LAK on r2SCAN geometries gives an O atom (bonded to 3 In and 1 Ga; 3.02 Å from the defect) at an O vacancy holding two H (charge +2; as one H on metal and a hydroxyl; the missing O was bonded to 3 In and 1 Zn; nearest metals In at 2.1 Å, In at 2.2 Å, Zn at 2.7 Å, In at 2.7 Å and Zn at 2.9 Å) in amorphous phase of In-Ga-Zn-O with 3:1:1 cation stoichiometry (remark: such values missed their lab check; a learned potential made the glass) a ¹⁷O quadrupolar coupling constant C_Q of -1.02 MHz.

LAK on r2SCAN geometries predicts that an O atom (bonded to 3 Ga at 1.79 to 2.02 Å) in amorphous phase of In-Ga-Zn-O with 1:3:2 cation stoichiometry (defect-free, melt-quenched sample 6) (remark: such values missed their lab check; a learned potential made the glass) has a ¹⁷O quadrupolar coupling constant C_Q of 6.06 MHz.